crystal & space group & method & phonon free energy at 50 K [meV/atom] & phonon free energy at 100 K [meV/atom] & phonon free energy at 200 K [meV/atom] & phonon free energy at 298 K [meV/atom] & phonon free energy at 600 K [meV/atom] & phonon free energy at 1000 K [meV/atom] \\
\hline
AsCaHNiO₅ & P2₁2₁2₁ & r2SCAN+U & 98 & 97 & 90 & 75 & -1 & -155 \\
diopside (CaMgO₆Si₂) & C2/c & r2SCAN meta-GGA & 89 & 89 & 83 & 71 & 4 & -137 \\
Sr3Al2O6 & I4/mmm & r2SCAN meta-GGA & 64 & 63 & 54 & 38 & -48 & -218 \\
Bi₃In₅ & I4/mcm & r2SCAN+rVV10 & 7 & -6 & -50 & -106 & -322 & -668 \\
Cr₃O₉Sr₄ & P1 & r2SCAN+U & 60 & 58 & 48 & 30 & -62 & -241 \\
Al2S3 & I41/amd & r2SCAN meta-GGA & 52 & 50 & 41 & 23 & -73 & -257 \\
TiNiSi-type LaPtSn & Pnma & r2SCAN meta-GGA & 17 & 10 & -20 & -62 & -235 & -524 \\
double perovskite AlCa₂O₆Ta & - & r2SCAN meta-GGA & 69 & 68 & 61 & 46 & -35 & -197 \\
Cl₂Cu₃O₄Sr₂ & I4/mmm & r2SCAN meta-GGA & 46 & 43 & 28 & 4 & -111 & -320 \\
half-Heusler HfIrSb & F4̄3m & r2SCAN meta-GGA & 26 & 22 & 2 & -30 & -172 & -419 \\
Ga₂Sb₄Sr₃ & C2/c & r2SCAN+rVV10 & 19 & 13 & -16 & -55 & -221 & -502 \\
wurtzite-stannite Cu₂GeS₄Zn & - & r2SCAN meta-GGA & 39 & 36 & 20 & -7 & -128 & -348 \\
LiNdO₁₂P₄ & C2/c & r2SCAN meta-GGA & 98 & 97 & 89 & 76 & 6 & -138 \\
Ca2FeTaO6 & P21/c & r2SCAN+U & 63 & 61 & 53 & 36 & -51 & -223 \\
K2WBr6 & I4/m & r2SCAN+U+rVV10 & 18 & 10 & -21 & -64 & -238 & -530 \\
C₂SiTi₃ MAX phase & - & r2SCAN meta-GGA & 73 & 72 & 65 & 52 & -23 & -177 \\